## ordered Cd0.5Hg0.5S in Pmc21, SL with (m, n) = (1, 1)
DFT (r2SCAN) results
mean interatomic distance between mercury and its 4 nearest neighbouring atoms: 2.571 Å